Formula	Space group	Method	Shear elastic modulus [GPa]	Elastic modulus (E) [GPa]	Poisson's ratio	ρ [g/cm³]	B [GPa]	Universal elastic anisotropy (A_U)
Ba3CaCo2O8	P-3m1	r2SCAN+U	32.5	85.8	0.32	5.10	78.7	1.5
Sr2Zn2O2TeS	P3m1	r2SCAN meta-GGA	29.6	76.0	0.29	4.85	58.3	0.12
Y2Ga2GeSi	Amm2	r2SCAN meta-GGA	47.9	120	0.26	5.77	82.7	0.41
BaRuO5	R-3c	r2SCAN meta-GGA	17.5	45.1	0.29	4.56	35.9	0.06
LaCu2GeSi	I4mm	r2SCAN meta-GGA	65.5	163	0.25	6.94	107	0.29
CuNiCoSe4	Imma	r2SCAN meta-GGA	36.1	96.3	0.33	6.58	96.6	0.01
Sc2Mg2InGa	P-6m2	r2SCAN meta-GGA	45.8	111	0.22	4.27	65.3	0.05
Pt2AgZn	P4/mmm	r2SCAN meta-GGA	56.5	153	0.36	15.4	180	0.83
CaLa5In6	Cmmm	r2SCAN meta-GGA	23.1	59.8	0.30	6.44	48.9	2.9
Pd3Au2Al2	C2/m	r2SCAN meta-GGA	42.7	117	0.37	11.7	144	1.5
Pt3AuAs8	R-3	r2SCAN meta-GGA	72.6	185	0.27	10.3	137	0.55
Sr6Te3Se2S	C2/m	r2SCAN+rVV10	27.3	67.3	0.23	4.61	42.1	0.74
Ca3GaO	Pm-3m	r2SCAN meta-GGA	42.4	102	0.20	3.15	56.4	0.18
FeCoNiAl	F-43m	r2SCAN meta-GGA	94.0	241	0.28	7.12	182	1.9
Y4SeS3	P63/mmc	r2SCAN meta-GGA	48.2	124	0.28	5.04	94.2	0.73
BaRhIrGa2	I-4m2	r2SCAN meta-GGA	41.7	102	0.23	9.19	54.3	0.94
Ni9AlSi2	P4/mmm	r2SCAN meta-GGA	116	297	0.28	8.00	227	0.41
Y4AlGe3	Pmm2	r2SCAN meta-GGA	57.8	140	0.21	5.36	81.2	0.49
YZrAg	Cmcm	r2SCAN meta-GGA	33.9	88.6	0.31	6.71	76.0	0.37
C8H5F3N2	P32	r2SCAN+rVV10	4.4	11.8	0.33	1.68	11.3	2.2
Ca2Pd3Al	R-3m	r2SCAN meta-GGA	37.4	99.0	0.32	6.26	93.1	1.0
Ti6GaC3	P21/m	r2SCAN meta-GGA	82.0	209	0.27	4.97	152	0.71
NiAu2Sn4	C2/m	r2SCAN meta-GGA	33.3	88.2	0.33	10.1	84.0	2.0
Ir2TiAl	P4/mmm	r2SCAN meta-GGA	118	306	0.29	13.4	247	0.25